tetragonal Rh3Al2In [P4/mmm] by LDA -> electronic density of states near the Fermi level (within about 0.2 eV) 0.293 states/eV per atom
rhombohedral Mg2Sc2Ag3 [R-3m], keeping the Mg2Sc2Pt3 lattice by LDA -> electronic density of states near the Fermi level (within about 0.2 eV) 0.568 states/eV per atom
Cu3Au-type Ni3Sn, +3% biaxial strain parallel to (001) by revTPSS -> electronic density of states near the Fermi level (within about 0.2 eV) 0.633 states/eV per atom, Fermi velocity averaged over the Fermi surface 1.660 10⁵ m/s, total energy per atom referenced to zero strain 16.44 meV/atom, mean in-plane stress σ∥ (positive = tensile) 6.750 GPa
Zr2PdZn [P4/mmm] by HSE06 -> electronic density of states near the Fermi level (within about 0.2 eV) 0.646 states/eV per atom, Fermi velocity averaged over the Fermi surface 4.237 10⁵ m/s
monoclinic La2CdCu [Pm], keeping the La2AuCu lattice by PBEsol -> electronic density of states near the Fermi level (within about 0.2 eV) 1.050 states/eV per atom, Fermi velocity averaged over the Fermi surface 2.474 10⁵ m/s, directionally averaged bare plasma frequency 3.398 eV, (ρλ)_avg over directions 15.10 10⁻¹⁶ Ω m²
orthorhombic V2W3C5 [Amm2] by r2SCAN -> electronic density of states near the Fermi level (within about 0.2 eV) 0.592 states/eV per atom
monoclinic Ti2Zr4N3 [Cm] by LDA -> electronic density of states near the Fermi level (within about 0.2 eV) 0.675 states/eV per atom
hexagonal Ti2S [P63/mmc], keeping the Zr2S lattice by r²SCAN+SOC -> electronic density of states near the Fermi level (within about 0.2 eV) 0.934 states/eV per atom
orthorhombic TiNbRu3Ga [Amm2], uniaxial [001] strain of +1.5% by r2SCAN -> electronic density of states near the Fermi level (within about 0.2 eV) 0.169 states/eV per atom, total energy per atom referenced to zero strain 2.751 meV/atom, stress along the uniaxial loading direction (positive for tension) 4.067 GPa
tetragonal SrMgPd2Zn [I-4m2] by AM05 -> electronic density of states near the Fermi level (within about 0.2 eV) 0.355 states/eV per atom
CaIrRuSi2 [I-4m2], on the lattice of CaIrRuGe2 by LDA -> electronic density of states near the Fermi level (within about 0.2 eV) 0.475 states/eV per atom
D022 VAl3 by AM05 -> electronic density of states near the Fermi level (within about 0.2 eV) 0.254 states/eV per atom, Fermi velocity averaged over the Fermi surface 2.002 10⁵ m/s
D019 MoIr3, +1.2% biaxial strain parallel to (11-20) by LDA -> electronic density of states near the Fermi level (within about 0.2 eV) 0.619 states/eV per atom
In2AlP3 [Cm] by HSE06 -> electronic density of states near the Fermi level (within about 0.2 eV) 0.249 states/eV per atom
Co2InGe2 [P-3m1] by vdW-DF-C09 -> electronic density of states near the Fermi level (within about 0.2 eV) 0.366 states/eV per atom
tetragonal Co2PtNi [I4/mmm] by AM05 -> electronic density of states near the Fermi level (within about 0.2 eV) 1.159 states/eV per atom, Fermi velocity averaged over the Fermi surface 2.954 10⁵ m/s, spin polarization around the Fermi energy -69.59 %, largest on-site spin moment 1.774 μB
tetragonal YTiWIr2 [I-4m2] by HSE06 -> electronic density of states near the Fermi level (within about 0.2 eV) 0.560 states/eV per atom
ZrCuSiP [P4/nmm] by LDA -> electronic density of states near the Fermi level (within about 0.2 eV) 0.165 states/eV per atom
hexagonal WTaCu2 [P-6m2], keeping the TiTaCu2 lattice by HSE06 -> electronic density of states near the Fermi level (within about 0.2 eV) 0.620 states/eV per atom, Fermi velocity averaged over the Fermi surface 5.093 10⁵ m/s
tetragonal Ta2W5 [I4/mmm] by PBEsol -> electronic density of states near the Fermi level (within about 0.2 eV) 0.421 states/eV per atom
rhombohedral Hf2VMo2 [R-3m], uniaxial strain ∥ [11-20]: +3.6%, transverse dimensions constant by HSE06 -> electronic density of states near the Fermi level (within about 0.2 eV) 0.734 states/eV per atom, total energy per atom referenced to zero strain 14.45 meV/atom, stress along the uniaxial loading direction (positive for tension) 6.914 GPa
hexagonal W4NiGaC2 [P-6m2], keeping the V4NiGaC2 lattice by LDA -> electronic density of states near the Fermi level (within about 0.2 eV) 0.716 states/eV per atom
cubic Li2RhSb [F-43m] by rev-vdW-DF2 -> electronic density of states near the Fermi level (within about 0.2 eV) 0.540 states/eV per atom, Fermi velocity averaged over the Fermi surface 5.922 10⁵ m/s, polycrystalline shear modulus in the Voigt-Reuss-Hill approximation 25.64 GPa, Young's modulus (Voigt–Reuss–Hill average) 69.41 GPa, elastic modulus C11 88.79 GPa, elastic modulus C12 74.22 GPa
NbTaMo4 [Cmmm] by r²SCAN+SOC -> electronic density of states near the Fermi level (within about 0.2 eV) 0.407 states/eV per atom